{"compound": "the aqueous cleavage of the Si-O bond of SiF3-OAs(OH)2 (a cluster model of arsenic-doped oxide) by OH⁻", "system": "3 further explicit waters, etchant at 1 mol/L, associative path", "method": "PBE0-D3(BJ)/SMD//B3LYP-D4", "remark": "this method missed its lab check", "Gibbs free energy of the reactant complex relative to the separated reactants at 25 °C [kJ mol⁻¹]": -19.5, "free energy of TS1 (Si–O formation with H transfer) relative to the isolated reactants at 25 °C [kJ mol⁻¹]": 0.9, "Gibbs free energy of the first intermediate (adduct) relative to the separated reactants at 25 °C [kJ mol⁻¹]": -69.2, "ΔG‡(TS2) with respect to the separated reactants for Si–O bond formation at 25 °C [kJ mol⁻¹]": -30.1, "Gibbs free energy of the second intermediate (adduct) relative to the separated reactants at 25 °C [kJ mol⁻¹]": -36.5, "ΔG(TS3, 3 H transfers) vs. separated reactants at 25 °C [kJ mol⁻¹]": -10.2}
{"compound": "aqueous cleavage of the Si-O bond of SiF-O at a corner of the cube Si8O12, whose other corners bear H (a cluster model of SiO2) by H3PO4", "system": "1 M etchant, 3 more waters treated explicitly, associative channel", "method": "r2SCAN-D4/SMD//B3LYP-D4", "remark": "this method missed its lab check", "Gibbs free energy of the reactant complex relative to the separated reactants at 25 °C [kJ mol⁻¹]": 24.4, "free energy of the Si–O bond-forming transition state TS1 relative to the isolated reactants at 25 °C [kJ mol⁻¹]": 53.9, "Gibbs energy of the addition intermediate at 25 °C measured from the isolated reactants [kJ mol⁻¹]": 21.4, "free energy of the second transition state (Si–O bond breaking and hydrogen transfer) with respect to the isolated reactants at 25 °C [kJ mol⁻¹]": 65.5, "product-complex free energy at 25 °C, referenced to the free reactants [kJ mol⁻¹]": 11.1}
{"compound": "the aqueous cleavage of the Ga-As bond of Ga(OH)2(H2O)-AsH2 (a cluster model of GaAs) by acid hydrolysis with H3O⁺", "system": "2 further explicit waters, etchant at 1 mol/L, hydrolysis", "method": "ωB97M-V/SMD//B3LYP-D4", "remark": "this method missed its lab check; includes the metal's uptake of water; the metal may hold too few waters", "Gibbs free energy of the reactant complex relative to the separated reactants at 25 °C [kJ mol⁻¹]": -22.8, "Gibbs energy of the first transition state relative to the separated reactants (3 H transfers, 25 °C) [kJ/mol]": 49.9, "relative Gibbs free energy of the intermediate at 25 °C (bond not yet cleaved, nothing new on the metal centre apart from water, separated reactants = 0) [kJ mol⁻¹]": 12.9, "product-complex free energy at 25 °C, referenced to the free reactants [kJ mol⁻¹]": -1.6}
{"compound": "the aqueous cleavage of the Ge-Ge bond of GeH2(GeH3)-GeH3 (a cluster model of germanium) by NH3", "system": "3 further explicit waters, etchant at 1 mol/L, direct path with no adduct", "method": "ωB97M-V/C-PCM//B3LYP-D4", "remark": "this method missed its lab check", "Gibbs free energy of the reactant complex relative to the separated reactants at 25 °C [kJ mol⁻¹]": 42.2, "Gibbs energy of the first intermediate relative to the separated reactants (with the bond broken and a new group on the center, 25 °C) [kJ/mol]": 147.7, "ΔG(IM2) relative to isolated reactants (bond cleaved, new group on central atom, T = 25 °C) [kJ mol⁻¹]": 141.1, "ΔG(separated reactants → H-transfer TS3) at 25 °C [kJ mol⁻¹]": 159.5, "product-complex free energy at 25 °C, referenced to the free reactants [kJ mol⁻¹]": 64.4}
{"compound": "breaking of the Si–N bond of Si(NH2)2-NH by a water molecule with the aid of H3PO4 in aqueous medium (silicon nitride modeled as the ring cluster Si(NH2)2NH(SiH2NH)2)", "system": "1 M etchant, 3 more waters treated explicitly, associative channel", "method": "PBE0-D3(BJ)/SMD//B3LYP-D4", "remark": "this method missed its lab check", "Gibbs free energy of the reactant complex relative to the separated reactants at 25 °C [kJ mol⁻¹]": -24.6, "free energy of the Si–O bond-forming transition state TS1 relative to the isolated reactants at 25 °C [kJ mol⁻¹]": 20.3, "Gibbs free energy of the first intermediate (adduct) relative to the separated reactants at 25 °C [kJ mol⁻¹]": 6.5, "Gibbs free energy of the second intermediate (adduct) relative to the separated reactants at 25 °C [kJ mol⁻¹]": -42.0, "ΔG(separated reactants → H-transfer TS3) at 25 °C [kJ mol⁻¹]": -24.3, "Gibbs free energy of the third intermediate (adduct) relative to the separated reactants at 25 °C [kJ mol⁻¹]": -34.3}
{"compound": "Si–C scission (cluster: SiF3-CH3, model for: low-k OSG, etchant: aq. OH⁻)", "system": "1 M etchant, 3 more waters treated explicitly, associative channel", "method": "r2SCAN-D4/SMD//B3LYP-D4", "remark": "this method missed its lab check", "Gibbs free energy of the reactant complex relative to the separated reactants at 25 °C [kJ mol⁻¹]": 29.0, "free energy of TS1 (Si–O formation with H transfer) relative to the isolated reactants at 25 °C [kJ mol⁻¹]": 35.5, "Gibbs energy of the addition intermediate at 25 °C measured from the isolated reactants [kJ mol⁻¹]": -41.5, "Gibbs energy of the second transition state relative to the separated reactants (Si-O forms, Si-C breaks and H transfer, 25 °C) [kJ/mol]": 83.7, "product-complex free energy at 25 °C, referenced to the free reactants [kJ mol⁻¹]": -146.3}
{"compound": "reaction Ge(SiH3)2F-H + F⁻ (Ge-H cleavage, aqueous, SiGe cluster model)", "system": "1 M etchant, 3 more waters treated explicitly, associative channel", "method": "LC-ωPBE-D3(BJ)/SMD//B3LYP-D4", "remark": "this method missed its lab check", "Gibbs free energy of the reactant complex relative to the separated reactants at 25 °C [kJ mol⁻¹]": 30.1, "free energy of activation from the separated reactants to the first transition state at 25 °C (Ge–O bond formation with 2 hydrogen transfers) [kJ mol⁻¹]": 65.3, "Gibbs energy of the addition intermediate at 25 °C measured from the isolated reactants [kJ mol⁻¹]": 39.0, "Gibbs energy of the second transition state relative to the separated reactants (Ge-F forms, Ge-H breaks and 2 H transfers, 25 °C) [kJ/mol]": 155.9, "product-complex free energy at 25 °C, referenced to the free reactants [kJ mol⁻¹]": 12.9}
{"compound": "the aqueous cleavage of the Y-O bond of YF2(H2O)-OY(OH)2(H2O) (a cluster model of Y2O3) by HF with H3O⁺", "system": "3 further explicit waters, etchant at 1 mol/L, its parts already together, a path on which the metal first binds the new group", "method": "ωB97M-V/SMD//B3LYP-D4", "remark": "this method missed its lab check; includes the metal's uptake of water; the metal may hold too few waters; forms with a further bridge, which can be much lower, were left out", "Gibbs free energy of the reactant complex relative to the separated reactants at 25 °C [kJ mol⁻¹]": -175.5, "free energy of the Y–F bond-forming transition state TS1 relative to the isolated reactants at 25 °C [kJ mol⁻¹]": -162.7, "relative Gibbs energy ΔG of the intermediate (bond uncleaved, incoming non-water group bound to the metal, 25 °C, separated reactants as zero) [kJ mol⁻¹]": -218.4, "relative free energy of TS2 at 25 °C (Y-O cleavage, separated reactants taken as zero) [kJ mol⁻¹]": -176.0, "product-complex free energy at 25 °C, referenced to the free reactants [kJ mol⁻¹]": -180.5}
{"compound": "Ge-Si bond oxidation in an aqueous medium with H2O2 as the oxidizing agent (SiGe represented by a Ge(SiH3)(OH)2-SiH3 cluster)", "system": "microsolvated by 6 additional H2O, c(etchant) = 1 mol/L, oxidation in multiple steps", "method": "LC-ωPBE-D3(BJ)/SMD//B3LYP-D4", "remark": "this method missed its lab check", "Gibbs free energy of the reactant complex relative to the separated reactants at 25 °C [kJ mol⁻¹]": 16.8, "free energy of activation from the separated reactants to the first transition state at 25 °C (Si–O bond formation with 3 hydrogen transfers) [kJ mol⁻¹]": 83.5, "ΔG for forming the first intermediate from the separated reactants at 25 °C, prior to bond cleavage [kJ mol⁻¹]": 64.4, "ΔG(INT2) vs. separated reactants (bond broken, site left vacant, 25 °C) [kJ mol⁻¹]": 58.6, "Gibbs energy of the third transition state relative to the separated reactants (Ge-O forms, O-O breaks and 2 H transfers, 25 °C) [kJ/mol]": 113.0, "product-complex free energy at 25 °C, referenced to the free reactants [kJ mol⁻¹]": -433.5}
{"compound": "reaction of aqueous HF2⁻ with Si(OSiH3)3-H (a cluster model of the native oxide on silicon) that breaks the Si-H bond", "system": "1 M etchant, 3 more waters treated explicitly, associative channel", "method": "PBE0-D3(BJ)/SMD//B3LYP-D4", "remark": "this method missed its lab check", "Gibbs free energy of the reactant complex relative to the separated reactants at 25 °C [kJ mol⁻¹]": 36.9, "Gibbs energy of the first transition state relative to the separated reactants (Si-F forms and Si-O forms, 25 °C) [kJ/mol]": 94.8, "Gibbs free energy of the first intermediate (adduct) relative to the separated reactants at 25 °C [kJ mol⁻¹]": 81.2, "Gibbs free energy of the second intermediate (adduct) relative to the separated reactants at 25 °C [kJ mol⁻¹]": 41.9, "Gibbs energy of the third transition state relative to the separated reactants (Si-H breaks and H transfer, 25 °C) [kJ/mol]": 84.0, "product-complex free energy at 25 °C, referenced to the free reactants [kJ mol⁻¹]": -61.6}
{"compound": "aqueous-phase scission of the Si-O linkage by H3PO4 in the Si(CH3)(OH)2-OSiH3 cluster representing a low-κ SiCOH dielectric", "system": "1 M etchant, 3 more waters treated explicitly, associative channel", "method": "LC-ωPBE-D3(BJ)/SMD//B3LYP-D4", "remark": "this method missed its lab check", "Gibbs free energy of the reactant complex relative to the separated reactants at 25 °C [kJ mol⁻¹]": 21.8, "free energy of the Si–O bond-forming transition state TS1 relative to the isolated reactants at 25 °C [kJ mol⁻¹]": 76.4, "Gibbs energy of the addition intermediate at 25 °C measured from the isolated reactants [kJ mol⁻¹]": 70.0, "free energy of the second transition state (Si–O bond breaking and hydrogen transfer) with respect to the isolated reactants at 25 °C [kJ mol⁻¹]": 83.1, "product-complex free energy at 25 °C, referenced to the free reactants [kJ mol⁻¹]": 21.5}
{"compound": "the aqueous cleavage of the Si-Si bond of Si(BH3⁻)(SiH3)(OH)-SiH3 (a cluster model of silicon with boron) by HF2⁻", "system": "3 further explicit waters, etchant at 1 mol/L, direct path with no adduct", "method": "PBE0-D3(BJ)/SMD//B3LYP-D4", "remark": "this method missed its lab check; continuum solvation is poor at so high a charge", "Gibbs free energy of the reactant complex relative to the separated reactants at 25 °C [kJ mol⁻¹]": 21.8, "Gibbs free energy of the first transition state (Si-F bond formation and Si-Si bond cleavage) relative to the separated reactants at 25 °C [kJ mol⁻¹]": 95.2, "Gibbs energy with respect to the infinitely separated reactants of the intermediate with the bond cleaved and a new group attached to the centre at 25 °C [kJ mol⁻¹]": 65.5, "Gibbs energy ΔG at 25 °C of transition state 2 (3 hydrogen transfers) referenced to infinitely separated reactants [kJ mol⁻¹]": 65.4, "product-complex free energy at 25 °C, referenced to the free reactants [kJ mol⁻¹]": -49.5}
{"compound": "the aqueous cleavage of the Si-O bond of Si(OSiH3)F2-OSiH3 (a cluster model of SiO2) by HF", "system": "2 further explicit waters, etchant at 1 mol/L, associative path", "method": "ωB97M-V/SMD//B3LYP-D4", "remark": "this method missed its lab check", "Gibbs free energy of the reactant complex relative to the separated reactants at 25 °C [kJ mol⁻¹]": 25.5, "free energy of TS1 (Si–F formation with H transfer) relative to the isolated reactants at 25 °C [kJ mol⁻¹]": 40.4, "Gibbs free energy of the first intermediate (adduct) relative to the separated reactants at 25 °C [kJ mol⁻¹]": 35.6, "Gibbs free energy of the second intermediate (adduct) relative to the separated reactants at 25 °C [kJ mol⁻¹]": 33.6, "product-complex free energy at 25 °C, referenced to the free reactants [kJ mol⁻¹]": 42.7}
{"compound": "oxidative reaction of H2O2 with the Si–H bond of the silicon model cluster Si(SiH3)(OH)2–H in aqueous medium", "system": "microsolvated by 3 additional H2O, c(etchant) = 1 mol/L, oxidation in multiple steps", "method": "DLPNO-CCSD(T)/CBS//B3LYP-D4 plus ωB97M-V/SMD solvation", "remark": "this method missed its lab check", "Gibbs free energy of the reactant complex relative to the separated reactants at 25 °C [kJ mol⁻¹]": 25.0, "Gibbs energy of the addition intermediate at 25 °C measured from the isolated reactants [kJ mol⁻¹]": 86.4, "G(TS2) − G(separated reactants) for H–O bond making, Si–H and O–O bond breaking and H transfer at 25 °C [kJ mol⁻¹]": 121.4, "product-complex free energy at 25 °C, referenced to the free reactants [kJ mol⁻¹]": -442.0}
{"compound": "aqueous-phase cleavage of the SiHF-Si backbond by HF on an edge of the H-capped Si10 cage model of Si(100)", "system": "1 M etchant, 3 more waters treated explicitly, associative channel", "method": "r2SCAN-D4/SMD//B3LYP-D4", "remark": "this method missed its lab check", "Gibbs free energy of the reactant complex relative to the separated reactants at 25 °C [kJ mol⁻¹]": 26.6, "Gibbs free energy of the first intermediate (adduct) relative to the separated reactants at 25 °C [kJ mol⁻¹]": 30.8, "ΔG‡ of TS2 (Si–Si scission, 25 °C) measured from the separated reactants [kJ mol⁻¹]": 72.7, "ΔG(IM2) relative to isolated reactants (bond cleaved, new group on central atom, T = 25 °C) [kJ mol⁻¹]": 59.7, "product-complex free energy at 25 °C, referenced to the free reactants [kJ mol⁻¹]": -48.2}
{"compound": "Si-Si bond oxidation by Br2 in water (silicon cluster model Si(OH)3-SiH3)", "system": "microsolvated by 3 additional waters, 1 mol/L etchant, concerted oxidation", "method": "ωB97M-V/C-PCM//B3LYP-D4", "remark": "this method missed its lab check; a structure keeps a stray imaginary mode", "Gibbs free energy of the reactant complex relative to the separated reactants at 25 °C [kJ mol⁻¹]": 22.5}
{"compound": "cleavage of the Ge–H bond in the germanium cluster model Ge(GeH3)3–H by HF in aqueous solution", "system": "explicit solvation by 3 extra waters, 1 molar etchant, direct channel, not via an adduct", "method": "r2SCAN-D4/SMD//B3LYP-D4", "remark": "this method missed its lab check", "Gibbs free energy of the reactant complex relative to the separated reactants at 25 °C [kJ mol⁻¹]": 24.7, "free energy barrier measured from the isolated reactants at 25 °C for forming Ge–F and breaking Ge–H with H transfer [kJ mol⁻¹]": 134.0, "product-complex free energy at 25 °C, referenced to the free reactants [kJ mol⁻¹]": 23.8}
{"compound": "aqueous cleavage of the Si-H bond of Si(OSiH3)3-H (a cluster model of silicon's native oxide) by water (helped by HF)", "system": "1 M etchant, 3 more waters treated explicitly, associative channel", "method": "PBE0-D3(BJ)/SMD//B3LYP-D4", "remark": "this method missed its lab check", "Gibbs free energy of the reactant complex relative to the separated reactants at 25 °C [kJ mol⁻¹]": 36.1, "free energy of activation from the separated reactants to the first transition state at 25 °C (Si–O bond formation with 2 hydrogen transfers) [kJ mol⁻¹]": 97.3, "Gibbs energy of the addition intermediate at 25 °C measured from the isolated reactants [kJ mol⁻¹]": 89.0, "TS2 free energy referenced to the infinitely separated reactants (Si–H bond rupture and 2-fold H transfer, 25 °C) [kJ mol⁻¹]": 109.1, "product-complex free energy at 25 °C, referenced to the free reactants [kJ mol⁻¹]": -47.4}
{"compound": "aqueous cleavage of the Si-Si bond of SiH2(OH)-SiH2BH3⁻ (a cluster model of boron-doped silicon) by OH⁻", "system": "1 M etchant, 3 more waters treated explicitly, associative channel", "method": "ωB97M-V/C-PCM//B3LYP-D4", "remark": "this method missed its lab check; continuum solvation is poor at so high a charge", "Gibbs free energy of the reactant complex relative to the separated reactants at 25 °C [kJ mol⁻¹]": 1.6, "free energy of TS1 (Si–O formation with H transfer) relative to the isolated reactants at 25 °C [kJ mol⁻¹]": 51.0, "Gibbs free energy of the first intermediate (adduct) relative to the separated reactants at 25 °C [kJ mol⁻¹]": 36.5, "ΔG‡ of TS2 (Si–Si scission, 25 °C) measured from the separated reactants [kJ mol⁻¹]": 91.3, "ΔG(IM2) relative to isolated reactants (bond cleaved, new group on central atom, T = 25 °C) [kJ mol⁻¹]": 63.0, "ΔG(separated reactants → H-transfer TS3) at 25 °C [kJ mol⁻¹]": 65.7}
{"compound": "aqueous reaction between the OH⁻ anion and SiH3-Br that breaks the Si–Br bond", "system": "explicit solvation by 3 extra waters, 1 molar etchant, direct channel, not via an adduct", "method": "LC-ωPBE-D3(BJ)/SMD//B3LYP-D4", "remark": "this method missed its lab check", "Gibbs free energy of the reactant complex relative to the separated reactants at 25 °C [kJ mol⁻¹]": 31.1, "product-complex free energy at 25 °C, referenced to the free reactants [kJ mol⁻¹]": -99.4}
{"compound": "Si-O bond-breaking reaction of water with the borosilicate glass model Si(OH)3-OB(OH)2 in aqueous solution (aided by H3PO4)", "system": "1 M etchant, 3 more waters treated explicitly, associative channel", "method": "ωB97M-V/C-PCM//B3LYP-D4", "remark": "this method missed its lab check", "Gibbs free energy of the reactant complex relative to the separated reactants at 25 °C [kJ mol⁻¹]": 20.1, "free energy of the Si–O bond-forming transition state TS1 relative to the isolated reactants at 25 °C [kJ mol⁻¹]": 67.4, "Gibbs free energy of the first intermediate (adduct) relative to the separated reactants at 25 °C [kJ mol⁻¹]": 55.0, "Gibbs energy ΔG at 25 °C of transition state 2 (2 hydrogen transfers) referenced to infinitely separated reactants [kJ mol⁻¹]": 72.6, "Gibbs free energy of the second intermediate (adduct) relative to the separated reactants at 25 °C [kJ mol⁻¹]": 68.8, "ΔG(isolated reactants → TS3) at 25 °C with Si-O bond breaking and H transfer in TS3 [kJ mol⁻¹]": 70.8}
{"compound": "hydrolysis of the Ge–Si bond in the SiGe cluster model Ge(OH)3-SiH3 by H2O in aqueous solution", "system": "microsolvated by 3 additional waters, in pure water, associative channel", "method": "ωB97M-V/C-PCM//B3LYP-D4", "remark": "this method missed its lab check", "Gibbs free energy of the reactant complex relative to the separated reactants at 25 °C [kJ mol⁻¹]": 9.7, "Gibbs free energy of the first intermediate (adduct) relative to the separated reactants at 25 °C [kJ mol⁻¹]": 85.7, "relative free energy of TS2 at 25 °C (Ge-Si cleavage, separated reactants taken as zero) [kJ mol⁻¹]": 181.2, "ΔG(IM2) relative to isolated reactants (bond cleaved, new group on central atom, T = 25 °C) [kJ mol⁻¹]": 182.3, "product-complex free energy at 25 °C, referenced to the free reactants [kJ mol⁻¹]": -5.2}
{"compound": "hydrolysis of the Ge–Si bond in the SiGe cluster model GeH(OH)2-SiH3 by H2O in aqueous solution", "system": "neat H₂O, direct path not via an adduct, 3 added explicit H₂O", "method": "ωB97M-V/C-PCM//B3LYP-D4", "remark": "this method missed its lab check", "Gibbs free energy of the reactant complex relative to the separated reactants at 25 °C [kJ mol⁻¹]": 9.6, "ΔG_TS1 vs. isolated reactants (Ge-O forms, Ge-Si breaks, H transfer, 25 °C) [kJ mol⁻¹]": 172.5, "Gibbs energy with respect to the infinitely separated reactants of the intermediate with the bond cleaved and a new group attached to the centre at 25 °C [kJ mol⁻¹]": 170.1, "product-complex free energy at 25 °C, referenced to the free reactants [kJ mol⁻¹]": -10.2}
{"compound": "aqueous cleavage of the Si-C bond of Si(OH)3-CH2NH2 (a cluster model of a low-k film, as made or after a plasma) by F⁻", "system": "1 M etchant, 3 more waters treated explicitly, associative channel", "method": "ωB97M-V/C-PCM//B3LYP-D4", "remark": "this method missed its lab check", "Gibbs free energy of the reactant complex relative to the separated reactants at 25 °C [kJ mol⁻¹]": 15.8, "free energy of the Si–F bond-forming transition state TS1 relative to the isolated reactants at 25 °C [kJ mol⁻¹]": 70.4, "Gibbs energy of the addition intermediate at 25 °C measured from the isolated reactants [kJ mol⁻¹]": 54.3, "ΔG of TS2 vs. separated reactants (Si–C cleavage + H transfer, 25 °C) [kJ mol⁻¹]": 106.3, "product-complex free energy at 25 °C, referenced to the free reactants [kJ mol⁻¹]": -81.1}